Computed values

Compound, System, Theory, Remark, Transition level above valence band of Si0.75Ge0.25 (+2/+1) [eV]
single germanium vacancy near the boundary between SiO2 and (110) Si0.75Ge0.25 pseudomorphically strained to silicon, "distance from interface 1 into Si0.75Ge0.25 = 2.8 Å, 4 bonds to Si", TASK, one site in one model; one charge is only metastable; the defect moves or rebonds away from this site; a nearby site is lower; a lower state of another sort isn't counted; the same calculation in HSE06 missed its lab check, -0.16